Calculated properties

r2SCAN gives intermetallic CaLaGaAl (space group F-43m, No. 216) a volume of 26 A^3/atom.

r²SCAN+U+rVV10 shifted to the HSE06 gap predicts that the hafnium vanadium chloride HfVCl6 (space group P-31c, No. 163) has a zero-frequency electronic refractive index of 1.91, an ε_∞ of 3.64, an index of refraction at 589 nm of 1.96, a long-wavelength refractive-index anisotropy of 0.059, a birefringence at a wavelength of 589 nm of 0.080 and an Abbe no. of 21.